hydroxylated m-HfO<sub>2</sub>(001) slab with 7.6 bridge-bonded OH per nm² of surface, surface Hf atom (bonded to 6 O, and to O of the adsorbate; 1.1 Å below the adsorbate-free surface's top heavy atom) beside intact adsorbed HCOOH, areal coverage of 0.95 per square nanometer by r²SCAN ΔSCF on r²SCAN+rVV10 geometries (remark: its lab check passed, but had no case like this; at best metastable, as a reacted form is lower; less sure for a transition metal in a compound) → Hf 4f7/2 chemical shift referenced to the substrate's own Hf 4f7/2 line 0.10 eV, initial-state term of ΔE<sub>B</sub>(Hf 4f7/2) relative to the substrate line -0.11 eV, Hf 4f7/2 XPS shift due to final-state effects, measured from the substrate's own peak 0.21 eV